Relaxed structures from a DFT study of Cl on C's site at the Si core of the basal 90° Shockley partial in SiC (P63mc)

They can include metastable forms and reference structures, such as a clean host or a free molecule. Learned potentials proposed many of the starting structures, and made any amorphous part.

The defect in the dipole's cell (C447ClSi448, charge +1), relaxed in r2SCAN:
896
Lattice="19.5304 -20.1947 -1.4829 17.7455 20.1947 1.5496 0 0 12.3107" pbc="T T T"
C 7.014 -2.98 -0.083
Si 5.337 -2.254 -0.097
C 19.116 -17.968 -0.006
Si 20.912 -17.344 -0.017
C 15.701 -15.42 0.013
C 20.992 -15.449 0.002
Si 17.474 -14.799 0.011
Si 22.782 -14.827 0.003
C 17.506 -12.905 0.024
C 22.819 -12.92 0.024
Si 15.742 -12.273 0.027
Si 21.046 -12.287 0.025
Si 26.392 -12.316 0.044
C 10.43 -10.418 0.029
C 15.739 -10.394 0.038
C 21.054 -10.39 0.039
C 26.402 -10.396 0.048
Si 13.965 -9.778 0.039
Si 19.273 -9.76 0.041
Si 24.622 -9.752 0.043
C 8.649 -7.954 0.006
Si 10.421 -7.358 0.039
C 31.823 -5.319 0.042
Si 6.937 -4.853 -0.031
Si 28.23 -4.629 0.047
C 33.753 -2.815 0.023
C 28.22 -2.639 0.039
Si 31.992 -2.147 0.024
C 13.942 -7.9 0.052
C 19.25 -7.862 0.054
C 24.619 -7.829 0.051
C 29.979 -7.827 0.053
Si 15.695 -7.259 0.058
Si 21.02 -7.234 0.054
Si 26.405 -7.191 0.053
C 10.412 -5.509 0.061
C 15.642 -5.375 0.077
C 20.967 -5.339 0.065
C 26.39 -5.242 0.056
Si 12.137 -4.819 0.081
Si 17.387 -4.728 0.075
Si 22.732 -4.702 0.064
C 12.082 -2.934 0.125
C 17.27 -2.834 0.09
C 22.611 -2.802 0.073
Si 26.33 -2.483 0.059
Si 15.472 -2.218 0.108
Si 20.771 -2.187 0.078
C 15.242 -0.333 0.134
C 20.542 -0.299 0.086
Cl 25.712 -0.232 0.076
Si 18.734 0.328 0.095
Si 10.319 -2.408 0.153
Si 13.416 0.28 0.187
C 9.895 -0.575 0.449
C 8.309 -0.559 1.102
Si 7.891 -2.392 1.443
C 2.938 -0.318 1.429
Si 4.764 0.293 1.375
C 4.943 2.184 1.438
Si 6.781 2.768 1.442
Si 18.259 -17.33 1.536
C 23.663 -15.47 1.538
C 18.338 -15.438 1.547
Si 20.118 -14.811 1.545
Si 7.768 -7.351 1.539
C 7.781 -5.496 1.522
C 4.442 -2.876 1.454
Si 2.72 -2.213 1.463
C 34.904 -0.291 1.547
C 29.709 -0.192 1.52
Si 36.702 0.334 1.536
Si 31.471 0.386 1.536
C 6.823 4.677 1.496
Si 10.434 10.435 1.543
C 15.804 12.31 1.536
C 21.102 12.283 1.536
Si 17.589 12.932 1.533
Si 22.874 12.887 1.536
Si 12.251 12.972 1.535
C 17.65 14.824 1.516
C 22.911 14.763 1.515
Si 14.113 15.484 1.52
Si 19.441 15.452 1.509
C 19.563 17.349 1.481
Si 17.821 17.996 1.49
Si 14.849 -14.768 1.555
C 14.865 -12.888 1.565
C 20.157 -12.911 1.561
C 25.492 -12.944 1.576
Si 13.097 -12.27 1.567
Si 18.388 -12.282 1.565
Si 23.716 -12.296 1.568
C 13.09 -10.405 1.576
C 18.391 -10.392 1.578
C 23.728 -10.388 1.579
Si 11.315 -9.807 1.571
Si 16.615 -9.764 1.58
Si 21.943 -9.757 1.58
Si 27.295 -9.752 1.59
C 11.303 -7.946 1.578
C 16.588 -7.874 1.594
C 21.928 -7.851 1.591
C 27.301 -7.818 1.592
Si 13.053 -7.298 1.593
Si 18.35 -7.244 1.596
Si 23.705 -7.22 1.594
Si 29.091 -7.183 1.595
C 13.018 -5.425 1.615
C 18.293 -5.354 1.61
C 23.662 -5.315 1.602
C 29.109 -5.247 1.594
Si 9.543 -4.918 1.601
Si 14.749 -4.752 1.62
Si 20.048 -4.716 1.608
Si 25.439 -4.685 1.625
Si 30.947 -4.663 1.583
C 14.647 -2.859 1.647
C 19.925 -2.82 1.618
C 25.363 -2.762 1.613
C 31.02 -2.765 1.57
Si 18.111 -2.201 1.629
Si 23.467 -2.165 1.606
Si 34.686 -2.184 1.558
Si 29.25 -2.039 1.584
C 17.898 -0.315 1.639
C 23.163 -0.278 1.638
Si 21.346 0.345 1.644
C 10.507 2.086 1.645
C 15.927 2.204 1.633
C 21.231 2.236 1.612
C 31.61 2.28 1.556
C 26.456 2.372 1.621
Si 12.298 2.77 1.639
Si 17.685 2.842 1.618
Si 22.962 2.905 1.623
Si 33.381 2.887 1.553
Si 28.199 3.042 1.568
C 12.235 4.674 1.598
C 17.608 4.729 1.595
C 22.915 4.771 1.59
C 28.187 4.879 1.572
Si 8.628 5.287 1.559
Si 14.017 5.334 1.594
Si 19.371 5.371 1.589
Si 24.668 5.422 1.581
Si 29.961 5.458 1.569
C 8.639 7.221 1.553
C 13.992 7.241 1.573
C 19.338 7.261 1.573
C 24.645 7.292 1.572
C 29.959 7.324 1.576
Si 12.205 7.865 1.566
Si 17.556 7.883 1.57
Si 22.87 7.894 1.571
Si 28.182 7.921 1.576
C 12.209 9.779 1.551
C 17.552 9.772 1.555
C 22.859 9.764 1.559
Si 15.778 10.409 1.551
Si 21.091 10.397 1.554
Si 26.399 10.379 1.566
C 9.558 -3.088 1.664
Si 12.862 -2.26 1.672
Si 16.086 0.311 1.662
C 12.57 -0.377 1.753
Si 10.699 0.185 1.888
Si 26.903 0.621 2.019
Si 7.493 0.207 2.751
C 5.623 -0.36 2.884
Si 6.937 -4.853 3.047
C 7.014 -2.98 2.995
Si 5.337 -2.254 2.98
Si 2.083 0.322 2.979
C 7.687 2.105 2.97
C 2.25 2.214 2.999
Si 4.062 2.827 2.986
Si 5.934 5.332 3.036
Si 22.075 15.422 3.046
C 16.908 17.362 3.035
C 19.115 -17.968 3.072
Si 20.911 -17.344 3.061
C 15.7 -15.42 3.092
C 20.991 -15.449 3.08
Si 17.473 -14.799 3.09
Si 22.782 -14.827 3.081
C 17.505 -12.905 3.102
C 22.819 -12.92 3.102
Si 15.742 -12.273 3.106
Si 21.046 -12.287 3.103
Si 26.392 -12.316 3.122
C 10.43 -10.417 3.108
C 15.739 -10.394 3.117
C 21.055 -10.39 3.116
C 26.402 -10.395 3.126
Si 13.965 -9.778 3.118
Si 19.274 -9.76 3.119
Si 24.622 -9.751 3.122
C 8.649 -7.954 3.083
C 13.941 -7.9 3.13
C 19.251 -7.862 3.132
C 24.619 -7.831 3.13
C 29.979 -7.827 3.134
Si 10.421 -7.358 3.116
Si 15.695 -7.259 3.136
Si 21.021 -7.233 3.133
Si 26.405 -7.188 3.135
C 10.412 -5.509 3.138
C 20.966 -5.338 3.143
C 26.391 -5.263 3.142
C 31.823 -5.318 3.123
Si 22.732 -4.697 3.146
Si 28.192 -4.576 3.128
C 22.618 -2.799 3.146
C 33.752 -2.813 3.102
C 28.183 -2.59 3.114
Si 31.99 -2.146 3.106
C 32.274 -0.261 3.087
Si 34.064 0.351 3.087
Si 28.958 0.571 3.052
C 34.222 2.242 3.092
C 23.862 2.267 3.14
C 29.052 2.43 3.104
Si 9.543 2.693 3.137
Si 30.805 2.963 3.1
C 9.528 4.628 3.116
C 14.931 4.712 3.137
C 20.269 4.742 3.13
C 25.549 4.829 3.125
C 30.83 4.831 3.106
Si 11.319 5.298 3.128
Si 16.703 5.357 3.13
Si 22.023 5.391 3.129
Si 27.306 5.47 3.114
C 11.312 7.222 3.107
C 16.67 7.254 3.112
C 21.994 7.271 3.112
C 27.296 7.327 3.114
Si 9.533 7.865 3.093
Si 14.884 7.875 3.109
Si 20.217 7.888 3.109
Si 25.521 7.911 3.111
C 9.54 9.79 3.082
C 14.884 9.773 3.093
C 20.208 9.769 3.095
C 25.512 9.77 3.105
Si 13.108 10.416 3.088
Si 18.439 10.406 3.091
Si 23.739 10.386 3.096
C 13.131 12.328 3.076
C 18.461 12.3 3.074
C 23.741 12.258 3.08
Si 14.926 12.944 3.074
Si 20.238 12.919 3.071
C 14.984 14.84 3.061
C 20.294 14.807 3.052
Si 16.788 15.465 3.054
C 15.642 -5.375 3.154
Si 12.137 -4.819 3.158
Si 17.387 -4.728 3.153
C 12.082 -2.934 3.202
C 17.27 -2.835 3.168
Si 10.319 -2.408 3.231
Si 15.472 -2.218 3.186
Si 20.777 -2.189 3.157
Si 26.241 -2.078 3.163
C 15.242 -0.333 3.211
C 20.536 -0.307 3.171
C 25.808 -0.234 3.223
Si 18.735 0.326 3.176
Si 24.027 0.381 3.174
C 13.238 2.172 3.19
C 18.59 2.218 3.158
Si 15.009 2.821 3.169
Si 20.337 2.86 3.152
Si 25.57 2.974 3.15
Si 13.416 0.279 3.264
C 9.894 -0.575 3.527
C 8.309 -0.559 4.18
C 4.443 -2.876 4.532
Si 7.891 -2.392 4.52
Si 2.72 -2.213 4.541
C 2.939 -0.318 4.508
Si 4.764 0.293 4.453
C 4.943 2.184 4.516
Si 6.781 2.768 4.519
Si 18.258 -17.331 4.614
C 23.662 -15.47 4.615
C 18.337 -15.439 4.625
Si 14.841 -14.775 4.633
Si 20.118 -14.811 4.623
C 14.861 -12.893 4.642
C 20.156 -12.911 4.639
Si 13.095 -12.271 4.645
Si 18.388 -12.282 4.643
Si 23.716 -12.296 4.646
Si 11.315 -9.807 4.649
Si 7.768 -7.351 4.617
C 7.781 -5.496 4.6
C 31.011 -2.757 4.646
Si 34.683 -2.184 4.637
Si 29.226 -2.037 4.645
C 34.898 -0.29 4.627
C 29.668 -0.183 4.602
Si 36.699 0.334 4.615
Si 31.45 0.391 4.622
C 31.608 2.281 4.637
Si 33.379 2.886 4.634
Si 28.181 3.024 4.647
C 6.823 4.677 4.573
C 28.184 4.871 4.647
Si 8.628 5.287 4.637
Si 29.957 5.454 4.647
C 8.639 7.221 4.631
Si 12.205 7.865 4.644
Si 17.556 7.883 4.648
Si 22.869 7.898 4.649
C 12.209 9.779 4.629
C 17.552 9.772 4.633
C 22.857 9.767 4.637
Si 10.434 10.436 4.623
Si 15.778 10.409 4.629
Si 21.09 10.399 4.631
Si 26.399 10.379 4.644
C 15.804 12.31 4.615
C 21.102 12.284 4.614
Si 17.589 12.933 4.611
Si 22.874 12.887 4.614
Si 12.25 12.973 4.615
C 17.651 14.824 4.595
C 22.912 14.763 4.592
Si 14.112 15.485 4.599
Si 19.442 15.452 4.587
C 19.563 17.349 4.56
Si 17.822 17.996 4.569
C 18.02 19.892 4.555
C 25.492 -12.944 4.654
C 13.09 -10.406 4.653
C 18.391 -10.392 4.655
C 23.728 -10.388 4.657
Si 16.615 -9.764 4.658
Si 21.944 -9.756 4.658
Si 27.295 -9.75 4.668
C 11.302 -7.946 4.656
C 16.588 -7.874 4.672
C 21.929 -7.85 4.669
C 27.301 -7.82 4.67
Si 13.053 -7.298 4.671
Si 18.35 -7.244 4.673
Si 23.706 -7.214 4.671
Si 29.086 -7.171 4.67
C 13.018 -5.425 4.693
C 18.292 -5.355 4.687
C 23.664 -5.312 4.678
C 29.099 -5.232 4.665
Si 9.543 -4.918 4.679
Si 14.749 -4.753 4.698
Si 20.048 -4.716 4.686
Si 25.444 -4.651 4.681
Si 30.936 -4.657 4.659
C 9.558 -3.088 4.742
C 14.647 -2.86 4.724
C 19.927 -2.823 4.694
C 25.346 -2.754 4.681
Si 18.113 -2.201 4.706
Si 23.479 -2.154 4.688
C 17.897 -0.316 4.716
C 23.179 -0.279 4.69
Si 16.087 0.31 4.739
Si 21.386 0.341 4.699
C 10.507 2.086 4.722
C 15.927 2.204 4.711
C 21.236 2.232 4.684
C 26.437 2.38 4.679
Si 12.297 2.77 4.717
Si 17.686 2.842 4.695
Si 22.975 2.882 4.682
C 12.234 4.674 4.675
C 17.608 4.729 4.672
C 22.917 4.763 4.664
Si 14.016 5.334 4.671
Si 19.371 5.371 4.666
Si 24.663 5.433 4.661
C 13.992 7.241 4.651
C 19.337 7.261 4.65
C 24.642 7.3 4.651
C 29.958 7.322 4.654
Si 28.183 7.922 4.654
Si 12.862 -2.26 4.75
C 12.569 -0.377 4.831
Si 26.622 0.523 4.827
Si 10.699 0.185 4.965
Si 7.493 0.207 5.828
C 5.624 -0.36 5.962
C 7.687 2.105 6.048
C 19.114 -17.969 6.149
Si 20.911 -17.345 6.139
Si 6.937 -4.853 6.124
C 7.014 -2.981 6.073
Si 5.337 -2.254 6.058
Si 2.083 0.322 6.057
Si 28.795 0.546 6.1
C 2.249 2.214 6.077
Si 4.062 2.826 6.064
Si 5.934 5.332 6.114
Si 20.238 12.919 6.149
C 14.984 14.841 6.139
C 20.294 14.807 6.13
Si 22.075 15.422 6.123
Si 16.787 15.466 6.132
C 16.906 17.363 6.114
C 15.697 -15.422 6.169
C 20.991 -15.45 6.157
Si 17.471 -14.8 6.167
Si 22.782 -14.827 6.158
C 17.504 -12.906 6.179
C 22.819 -12.92 6.18
Si 15.741 -12.275 6.183
Si 21.046 -12.287 6.18
Si 26.392 -12.316 6.2
C 10.43 -10.417 6.185
C 15.739 -10.395 6.194
C 21.055 -10.39 6.194
C 26.402 -10.396 6.203
Si 13.965 -9.779 6.195
Si 19.274 -9.76 6.197
Si 24.622 -9.75 6.199
C 8.649 -7.954 6.162
C 13.941 -7.9 6.208
C 19.251 -7.863 6.209
C 24.618 -7.83 6.207
C 29.977 -7.822 6.209
Si 10.421 -7.358 6.194
Si 15.695 -7.259 6.213
Si 21.021 -7.233 6.21
Si 26.403 -7.181 6.208
C 10.412 -5.509 6.216
C 15.642 -5.375 6.232
C 20.966 -5.339 6.22
C 26.387 -5.256 6.212
C 31.819 -5.315 6.199
Si 12.137 -4.819 6.236
Si 17.387 -4.729 6.23
Si 22.733 -4.695 6.218
Si 28.184 -4.568 6.201
C 17.271 -2.836 6.245
C 22.613 -2.799 6.225
C 33.746 -2.811 6.179
C 28.169 -2.586 6.19
Si 20.78 -2.186 6.231
Si 26.209 -2.078 6.224
Si 31.98 -2.146 6.181
C 20.545 -0.303 6.234
C 32.254 -0.261 6.165
Si 18.743 0.325 6.246
Si 23.984 0.365 6.243
Si 34.053 0.351 6.165
C 18.592 2.218 6.233
C 34.22 2.241 6.17
C 23.855 2.26 6.218
C 29.014 2.398 6.177
Si 9.543 2.693 6.215
Si 15.008 2.821 6.246
Si 20.341 2.857 6.222
Si 30.777 2.942 6.176
Si 25.565 2.969 6.211
C 9.528 4.628 6.194
C 14.931 4.712 6.215
C 20.269 4.741 6.206
C 25.545 4.829 6.199
C 30.818 4.816 6.183
Si 11.319 5.298 6.205
Si 16.703 5.357 6.207
Si 22.024 5.387 6.201
Si 27.304 5.465 6.19
C 11.312 7.222 6.185
C 16.67 7.254 6.189
C 21.994 7.269 6.189
C 27.296 7.324 6.191
Si 9.533 7.865 6.171
Si 14.884 7.875 6.187
Si 20.218 7.887 6.186
Si 25.521 7.913 6.189
C 9.54 9.789 6.16
C 14.884 9.774 6.171
C 20.208 9.769 6.172
C 25.512 9.772 6.183
Si 13.108 10.417 6.166
Si 18.439 10.406 6.169
Si 23.739 10.387 6.174
C 13.131 12.329 6.155
C 18.461 12.3 6.152
C 23.741 12.258 6.158
Si 14.926 12.945 6.152
C 12.082 -2.934 6.28
Si 10.319 -2.408 6.308
Si 15.473 -2.218 6.263
C 15.24 -0.334 6.288
C 25.739 -0.247 6.269
Si 13.415 0.279 6.342
C 13.238 2.172 6.267
C 9.895 -0.575 6.604
C 8.309 -0.559 7.257
Si 4.765 0.293 7.53
C 4.443 -2.876 7.609
Si 7.891 -2.392 7.598
Si 2.721 -2.213 7.618
C 2.939 -0.318 7.584
C 4.944 2.184 7.594
Si 6.781 2.768 7.597
C 19.563 17.349 7.637
Si 17.821 17.997 7.647
C 18.019 19.892 7.632
Si 18.256 -17.332 7.691
C 23.662 -15.47 7.693
C 18.336 -15.439 7.702
Si 14.843 -14.773 7.71
Si 20.117 -14.812 7.7
C 14.862 -12.891 7.72
C 20.156 -12.912 7.716
C 25.492 -12.944 7.732
Si 13.096 -12.271 7.722
Si 18.387 -12.282 7.72
Si 23.716 -12.296 7.723
C 13.09 -10.406 7.731
C 18.391 -10.393 7.733
C 23.728 -10.389 7.734
Si 11.315 -9.808 7.727
Si 16.615 -9.765 7.736
Si 21.944 -9.757 7.735
Si 27.295 -9.75 7.743
C 11.303 -7.947 7.734
C 16.588 -7.875 7.75
C 21.928 -7.851 7.746
C 27.301 -7.82 7.744
Si 7.768 -7.351 7.694
Si 13.053 -7.298 7.748
Si 23.706 -7.214 7.746
Si 29.085 -7.17 7.745
C 7.781 -5.496 7.678
C 29.096 -5.23 7.74
Si 25.442 -4.653 7.748
Si 30.933 -4.655 7.735
C 31.003 -2.754 7.723
Si 34.681 -2.183 7.713
Si 29.212 -2.035 7.716
C 34.893 -0.29 7.702
C 29.62 -0.178 7.671
Si 36.696 0.334 7.691
Si 31.422 0.39 7.696
C 31.599 2.278 7.711
C 26.425 2.382 7.746
Si 22.971 2.884 7.75
Si 33.373 2.884 7.709
Si 28.174 3.012 7.72
C 6.823 4.677 7.651
C 17.608 4.729 7.749
C 22.916 4.764 7.741
C 28.181 4.863 7.725
Si 8.628 5.287 7.715
Si 14.016 5.334 7.749
Si 19.371 5.371 7.741
Si 24.661 5.434 7.734
Si 29.954 5.45 7.724
C 8.638 7.22 7.709
C 13.991 7.241 7.728
C 19.337 7.261 7.727
C 24.642 7.301 7.729
C 29.957 7.319 7.731
Si 12.205 7.865 7.722
Si 17.557 7.883 7.726
Si 22.869 7.898 7.725
Si 28.183 7.921 7.731
C 12.209 9.78 7.706
C 17.552 9.772 7.71
C 22.857 9.767 7.714
Si 10.433 10.438 7.699
Si 15.778 10.409 7.707
Si 21.09 10.399 7.709
Si 26.399 10.379 7.722
C 15.804 12.31 7.692
C 21.102 12.284 7.691
Si 17.589 12.933 7.689
Si 22.874 12.887 7.692
Si 12.248 12.976 7.691
C 17.651 14.825 7.672
C 22.912 14.763 7.67
Si 14.109 15.487 7.675
Si 19.442 15.452 7.664
Si 18.35 -7.244 7.751
C 13.018 -5.425 7.771
C 18.292 -5.355 7.765
C 23.663 -5.313 7.754
Si 9.543 -4.918 7.756
Si 14.749 -4.752 7.775
Si 20.048 -4.716 7.761
C 9.558 -3.088 7.819
C 14.647 -2.86 7.802
C 19.926 -2.822 7.77
C 25.34 -2.758 7.762
Si 12.863 -2.26 7.828
Si 18.113 -2.201 7.782
Si 23.471 -2.153 7.763
C 17.896 -0.316 7.787
C 23.155 -0.279 7.779
Si 16.086 0.311 7.814
Si 21.373 0.341 7.77
Si 26.57 0.518 7.771
C 10.507 2.086 7.8
C 15.926 2.204 7.787
C 21.232 2.233 7.762
Si 12.298 2.77 7.795
Si 17.685 2.842 7.769
C 12.235 4.674 7.753
C 12.57 -0.377 7.909
Si 10.7 0.185 8.043
Si 7.493 0.207 8.906
C 5.624 -0.36 9.04
Si 5.337 -2.254 9.136
Si 2.083 0.321 9.133
C 7.687 2.105 9.126
Si 4.062 2.826 9.142
C 19.115 -17.969 9.225
Si 20.911 -17.345 9.215
C 15.698 -15.422 9.247
C 20.991 -15.45 9.235
Si 17.472 -14.8 9.245
Si 22.782 -14.827 9.236
C 8.649 -7.954 9.239
Si 6.937 -4.853 9.202
C 7.014 -2.981 9.15
C 32.248 -0.261 9.238
Si 34.049 0.351 9.239
Si 28.874 0.555 9.233
C 2.25 2.214 9.154
C 34.216 2.241 9.247
Si 5.934 5.332 9.192
Si 9.533 7.865 9.248
C 9.54 9.789 9.237
C 14.884 9.774 9.248
C 20.208 9.769 9.25
Si 13.108 10.417 9.243
Si 18.439 10.406 9.246
C 13.131 12.329 9.23
C 18.461 12.3 9.23
C 23.741 12.258 9.235
Si 14.926 12.945 9.228
Si 20.238 12.919 9.227
C 14.983 14.841 9.215
C 20.294 14.807 9.207
Si 22.075 15.422 9.201
Si 16.787 15.466 9.208
C 16.905 17.363 9.19
C 17.505 -12.906 9.257
C 22.819 -12.92 9.257
Si 15.741 -12.275 9.261
Si 21.046 -12.287 9.258
Si 26.392 -12.316 9.277
C 10.43 -10.418 9.263
C 15.739 -10.395 9.272
C 21.054 -10.39 9.271
C 26.402 -10.395 9.28
Si 13.965 -9.778 9.272
Si 19.274 -9.76 9.274
Si 24.621 -9.752 9.275
C 13.942 -7.9 9.285
C 19.25 -7.863 9.287
C 24.618 -7.832 9.283
C 29.978 -7.827 9.283
Si 10.421 -7.358 9.272
Si 15.695 -7.259 9.291
Si 21.02 -7.233 9.286
Si 26.404 -7.189 9.281
C 10.412 -5.509 9.294
C 15.643 -5.375 9.31
C 20.965 -5.338 9.298
C 26.389 -5.265 9.282
C 31.821 -5.317 9.272
Si 12.137 -4.819 9.314
Si 17.388 -4.728 9.308
Si 22.731 -4.698 9.291
Si 28.187 -4.574 9.276
C 17.271 -2.834 9.322
C 22.614 -2.8 9.306
C 33.746 -2.811 9.255
C 28.173 -2.587 9.272
Si 15.473 -2.218 9.341
Si 20.774 -2.188 9.308
Si 26.224 -2.078 9.28
Si 31.982 -2.146 9.254
C 20.525 -0.306 9.303
C 25.73 -0.241 9.296
Si 18.73 0.326 9.32
Si 23.983 0.382 9.302
C 13.238 2.172 9.345
C 18.588 2.218 9.31
C 23.851 2.269 9.296
C 29.032 2.413 9.256
Si 9.543 2.693 9.292
Si 15.009 2.821 9.324
Si 20.334 2.861 9.294
Si 25.559 2.98 9.271
Si 30.79 2.95 9.253
C 9.528 4.628 9.271
C 14.931 4.712 9.292
C 20.268 4.743 9.283
C 25.545 4.833 9.273
C 30.823 4.822 9.262
Si 11.319 5.297 9.283
Si 16.703 5.357 9.285
Si 22.022 5.392 9.274
Si 27.306 5.466 9.264
C 11.312 7.221 9.262
C 16.67 7.254 9.267
C 21.994 7.271 9.266
C 27.296 7.324 9.268
Si 14.884 7.875 9.264
Si 20.217 7.888 9.264
Si 25.521 7.91 9.268
C 25.512 9.769 9.262
Si 23.739 10.386 9.252
C 12.082 -2.934 9.358
Si 10.319 -2.408 9.386
C 15.242 -0.333 9.366
Si 13.416 0.279 9.419
C 9.895 -0.575 9.682
C 8.309 -0.559 10.335
Si 26.864 0.611 10.461
Si 4.764 0.293 10.608
C 4.442 -2.876 10.687
Si 7.891 -2.392 10.676
Si 2.72 -2.213 10.695
C 2.939 -0.318 10.662
C 4.943 2.184 10.671
Si 6.781 2.768 10.675
C 6.823 4.677 10.729
C 17.651 14.824 10.749
C 22.912 14.762 10.748
Si 19.441 15.452 10.742
C 19.563 17.349 10.714
Si 17.821 17.996 10.723
C 18.019 19.892 10.707
Si 18.26 -17.331 10.768
C 23.662 -15.47 10.771
C 18.338 -15.439 10.78
Si 14.842 -14.776 10.788
Si 20.119 -14.811 10.777
C 14.861 -12.893 10.798
C 20.157 -12.911 10.794
C 25.492 -12.944 10.809
Si 13.097 -12.269 10.799
Si 18.388 -12.282 10.797
Si 23.716 -12.296 10.801
C 13.091 -10.404 10.808
C 18.391 -10.392 10.811
C 23.728 -10.388 10.812
Si 11.315 -9.807 10.804
Si 16.615 -9.764 10.813
Si 21.943 -9.758 10.813
Si 27.295 -9.752 10.822
C 11.303 -7.946 10.811
C 16.588 -7.874 10.827
C 21.927 -7.852 10.824
C 27.301 -7.818 10.823
Si 7.768 -7.351 10.772
Si 13.054 -7.298 10.826
Si 18.35 -7.243 10.828
Si 23.704 -7.221 10.823
Si 29.09 -7.183 10.819
C 7.781 -5.496 10.755
C 13.018 -5.425 10.848
C 18.293 -5.354 10.843
C 23.66 -5.317 10.831
C 29.107 -5.246 10.81
Si 9.543 -4.918 10.834
Si 20.048 -4.715 10.84
Si 25.436 -4.688 10.803
Si 30.945 -4.663 10.811
C 25.354 -2.769 10.828
C 31.015 -2.764 10.801
Si 23.458 -2.165 10.847
Si 34.684 -2.184 10.789
Si 29.243 -2.037 10.785
C 23.131 -0.281 10.832
C 34.899 -0.291 10.774
C 29.679 -0.188 10.785
Si 21.33 0.345 10.83
Si 36.699 0.334 10.766
Si 31.449 0.385 10.792
C 21.227 2.236 10.837
C 31.603 2.277 10.792
C 26.445 2.379 10.797
Si 17.685 2.842 10.849
Si 22.957 2.907 10.811
Si 33.376 2.884 10.789
Si 28.193 3.036 10.802
C 12.235 4.674 10.83
C 17.608 4.729 10.827
C 22.913 4.772 10.817
C 28.185 4.875 10.804
Si 8.628 5.287 10.792
Si 14.017 5.334 10.827
Si 19.371 5.371 10.82
Si 24.667 5.423 10.817
Si 29.959 5.455 10.803
C 8.639 7.221 10.786
C 13.992 7.241 10.806
C 19.338 7.261 10.805
C 24.645 7.292 10.81
C 29.958 7.321 10.81
Si 12.205 7.865 10.799
Si 17.556 7.883 10.803
Si 22.87 7.894 10.804
Si 28.182 7.92 10.809
C 12.209 9.779 10.783
C 17.552 9.772 10.788
C 22.859 9.764 10.792
Si 10.434 10.436 10.774
Si 15.778 10.409 10.784
Si 21.091 10.397 10.786
Si 26.399 10.379 10.8
C 15.804 12.31 10.769
C 21.103 12.283 10.769
Si 17.589 12.933 10.766
Si 22.874 12.887 10.77
Si 12.25 12.974 10.766
Si 14.11 15.486 10.752
Si 14.749 -4.752 10.853
C 9.558 -3.088 10.897
C 14.647 -2.859 10.879
C 19.925 -2.82 10.85
Si 12.863 -2.26 10.905
Si 18.111 -2.2 10.861
C 17.898 -0.314 10.87
Si 16.086 0.311 10.894
C 10.507 2.086 10.878
C 15.927 2.204 10.866
Si 12.298 2.77 10.872
C 12.57 -0.377 10.986
Si 10.7 0.186 11.121
Si 7.493 0.207 11.984
C 5.623 -0.36 12.117
Si 2.083 0.322 12.211
C 7.687 2.105 12.203
C 2.249 2.214 12.231
Si 4.062 2.826 12.219
C 32.287 -0.265 12.317
Si 34.07 0.35 12.317
Si 28.809 0.522 12.322
C 34.224 2.241 12.324
C 29.011 2.391 12.337
Si 30.779 2.938 12.332
C 9.528 4.628 12.349
C 30.818 4.814 12.339
Si 5.934 5.332 12.269
Si 27.305 5.463 12.345
C 11.312 7.222 12.34
C 16.67 7.254 12.345
C 21.994 7.27 12.345
C 27.293 7.322 12.347
Si 9.533 7.864 12.325
Si 14.884 7.874 12.342
Si 20.217 7.887 12.342
Si 25.521 7.912 12.345
C 9.54 9.79 12.314
C 14.884 9.773 12.326
C 20.209 9.768 12.328
C 25.512 9.77 12.339
Si 13.108 10.417 12.32
Si 18.439 10.405 12.324
Si 23.739 10.385 12.329
C 13.131 12.329 12.308
C 18.461 12.3 12.307
C 23.741 12.257 12.313
Si 14.926 12.945 12.306
Si 20.238 12.919 12.304
C 14.983 14.84 12.292
C 20.294 14.807 12.285
Si 22.075 15.422 12.279
Si 16.787 15.466 12.286
C 16.906 17.363 12.267
Si 23.678 0.477 12.382
C 13.238 2.172 12.423
C 18.59 2.219 12.39
C 23.83 2.292 12.372
Si 9.543 2.693 12.37
Si 15.009 2.821 12.402
Si 20.335 2.861 12.379
Si 25.592 2.92 12.366
C 14.931 4.712 12.37
C 20.269 4.742 12.362
C 25.551 4.791 12.356
Si 11.319 5.297 12.361
Si 16.703 5.357 12.363
Si 22.022 5.39 12.357
C 18.019 19.892 13.785
